DFT results

LiBaN in P42/mmc; r2SCAN meta-GGA; density: 4.25 g/cm^3; signed distance to the hull of all other phases (positive above): 55 meV per atom; cohesive energy: 3.29 eV atom⁻¹
CuBe4Al in F-43m, No. 216; r2SCAN meta-GGA; E_form: -0.09 eV atom⁻¹
Nd3S4 in I-43d, U: 8, valence: 3; r2SCAN+U, with Nd³⁺ and U = 8 eV; highest filled 4f level in r2SCAN+U: -8.6 eV; position of the lowest unoccupied 4f level (r2SCAN+U): 1.6 eV
LiScSe2 in R-3m, No. 166; r2SCAN+rVV10; mean atomic volume: 20.3 Å³/atom
Ag3TaS4 in P-43m, No. 215; r2SCAN+rVV10; calculated bandgap energy: 2.01 eV
Ti2VO4 in Cc; HSE06 hybrid DFT; calculated bandgap energy: 1.46 eV
Li8Mn5O10 in P1; r2SCAN+U; highest magnetic moment on any atom: 4.22 μ_B; magnetisation μ0M: 0.00 T; magnetic energy difference ΔE = E_other − EFM (lowest-energy other order): -18 meV per magnetic atom
MgGeAs2 in I-42d, No. 122; r2SCAN meta-GGA; r2SCAN electronic dielectric constant: 9.93
MnFe2Ga3 in Cmmm, (131) surface; r2SCAN meta-GGA; workfunction: 4.62 eV
Fe3Pt4Al in Pmmm, No. 47; r2SCAN meta-GGA; incompressibility: 211 GPa
LiFe4Ni15 in P4/mmm, No. 123; r2SCAN with spin-orbit coupling in second variation; orbital contribution μL to the moment of the most magnetic atom in r²SCAN: 0.044 μ_B
Ca2Cu2Si in Immm, (001) surface; r2SCAN meta-GGA; workfunction: 2.35 eV
HfMn3 in P3m1, No. 156; r2SCAN meta-GGA; incompressibility: 83 GPa
Tl2Ge2Se5 in C2/c, No. 15; G0W0@HSE06; minimum direct G0W0 band gap (HSE06 starting point): 2.74 eV; Eg^dir − Eg (HSE06+G0W0): 0.09 eV
Na2CaI4 in Cmmm, (130) surface; r2SCAN+rVV10; γ_surf: 0.28 J m-2
Bi2Ge3Se6 in R3m, No. 160; rev-vdW-DF2; density: 6.49 g/cm^3; signed distance to the hull of all other phases (positive above): 46 meV per atom; density of states at the Fermi energy: 0.19 per eV per atom